We ran TASK on interstitial H near SiO2 on the (0001) and (000-1) faces of 4H-SiC (1.2 Å into the amorphous SiO2 from interface 1, the Si face, (0001), of 4H-SiC against SiO2, bonded to 1 C at charge +2, bonded to 1 Si at charge -1) (remark: one site in one model; the same calculation in HSE06 missed its lab check) and found that its +1/0 trap level above the valence band edge of 4H-SiC is 1.37 eV.